1. amorphous SiO2 surface with an OH density of 4.1 nm⁻², reaction MoF6 → MoF5* + F* at a full inhibitor layer of (dimethylamino)trimethylsilane (bound by SiMe3(NMe2) + H* → SiC3H9* + C2H7N; 2.8 per nm²), less one molecule per cell,, simulation cell cross-section 1.45 nm²: HSE06-D3(BJ)//r²SCAN+rVV10 (remark: not checked against measurements; an unconfirmed saddle; one patch of a glass that a learned potential made; the slab has a lower form) apparent activation energy relative to the separated reactants 0.30 eV, activation barrier relative to the adsorbed state 0.75 eV
2. gas-phase reaction ZnCl(NC4H8) → ZnCl + NC4H8, NC4H8: pyrrolidino: a collision-limit estimate on ωB97M-V//PBE0-D3(BJ) (remark: not checked against measurements; unsure, as CCSD(T) disagrees) log₁₀ of the upper-bound high-pressure-limit rate coefficient in s⁻¹ at 200 °C -11.4, log₁₀ of the upper-bound high-pressure-limit rate coefficient in s⁻¹ at 300 °C -6.1, log₁₀ of the upper-bound high-pressure-limit rate coefficient in s⁻¹ at 400 °C -2.4
3. Cu in #225, vacancy-trapped iodine, equilibrated vacancies, P_HI = P_H2 = 1 bar, provided no compound phase forms: PBEsol on rescaled r²SCAN geometries (remark: not checked against measurements) log10 of the iodine solubility (atoms per host atom) at 100 °C -40.5, log10 of the iodine solubility (atoms per host atom) at 400 °C -24.7, log10 of the iodine solubility (atoms per host atom) at 800 °C -17.3
4. 2H-AlN, cobalt interstitial (Co_{i}): r2SCAN (remark: this charge state isn't settled) shortest Co–N bond length, q = +2 2.01 Å
5. NH2 on the bare titanium (0001) surface, molecular adsorption, coverage 0.84 nm⁻²: vdW-DF2 (remark: the same calculation in r2SCAN+rVV10 missed its lab check; at best metastable, as a reacted form is lower in r2SCAN+rVV10) energy of adsorption, negative when adsorption is favorable -3.90 eV
6. ferroelectric LiNbO3, arsenic incorporated on the oxygen sublattice (AsO): r²SCAN with HSE06 band edges (remark: such peaks were too low in GaN; this method missed its lab check on levels) Eem (radiative h⁺ capture, initial charge -1) 2.63 eV
7. clean (110) facet of Mo, inhibitor layer of pivalic acid (bound by tBuCOOH → C5H9O* + O* + ½ H2), simulation cell cross-section 1.54 nm²: optB88-vdW//r²SCAN+rVV10 (remark: r2SCAN+rVV10 missed its lab check on layers' densities and losses; the first product reacted further) saturation packing density, limited by available sites or by a loss of over 2.0 eV in energy gain relative to the first molecule 2.6 molecules per nm²
8. diamond-structure Si (Fd-3m) in which C replaces 0.781% of the atoms (N_C = 3.9×10²⁰ cm⁻³), neutral dopant in a -43m configuration, repeated periodically, cell clamped at the dopant-free r2SCAN lattice: r2SCAN (remark: not checked against measurements) mean nearest-neighbour distance of carbon 2.029 Å, C off-centering distance 0.00 Å, average first-nearest-neighbor (1NN) distance at the host site prior to substitution 2.357 Å